## tetragonal Al1 Ga1 In2 N4 [I4̄], Cd_In (site 1 of 2), substituted fraction x = 1/8
PBE results
length of lattice vector a: 4.780 Å
unit-cell edge length c: 9.392 Å
mean dopant–neighbour distance over the 4 closest atoms: 2.254 Å
atomic volume change ΔΩ/Ω0: 0.354 %

## tetragonal S2 Sc1 Si2 V1 [P4mm], Al_Si, substituted fraction x = 1/8
PBEsol results
length of lattice vector a: 3.433 Å
unit-cell edge length c: 7.668 Å
mean dopant–neighbour distance over the 8 closest atoms: 2.630 Å
atomic volume change ΔΩ/Ω0: 1.096 %

## monoclinic I2 S1 Sb2 Se1 [P2₁/m], Te_I (site 1 of 2), x_Te = 12.5%
PBE+D3(BJ) results
length of lattice vector a: 8.560 Å
b-axis length: 4.081 Å
unit-cell edge length c: 10.13 Å
mean dopant–neighbour distance over the 2 closest atoms: 3.022 Å
atomic volume change ΔΩ/Ω0: -0.931 %

## monoclinic Hf1 Se2 Te2 Zr1 [Pm]
PBE+D3(BJ) results
length of lattice vector a: 6.362 Å
b-axis length: 3.799 Å
unit-cell edge length c: 6.578 Å
calculated density: 7.133 g/cm3
⟨dNN⟩: 2.733 Å
conventional-cell β: 90.02 degrees

## rock-salt ScSe [Fm-3m]
PBE results
length of lattice vector a: 5.469 Å
calculated density: 5.033 g/cm3
⟨dNN⟩: 2.734 Å
minimum nearest-neighbour distance: 2.734 Å
expt.: a = 5.398 Å (NaCl type, 298 K)

## orthorhombic Cd1 Mg1 S4 Zn2 [Amm2]
PBEsol results
length of lattice vector a: 3.907 Å
b-axis length: 7.800 Å
unit-cell edge length c: 11.21 Å

## rhombohedral Be4 Cd1 S3 Se2 [R3m]
r2SCAN results
length of lattice vector a: 3.644 Å
unit-cell edge length c: 45.64 Å
calculated density: 3.821 g/cm3
⟨dNN⟩: 2.164 Å
minimum nearest-neighbour distance: 2.071 Å

## rock-salt lithium iodide
PBE results
length of lattice vector a: 6.020 Å
calculated density: 4.075 g/cm3
⟨dNN⟩: 3.010 Å
minimum nearest-neighbour distance: 3.010 Å
expt.: a = 6 Å (rock salt, X-ray diffraction), density = 4.06 g/cm³ (activated scintillator)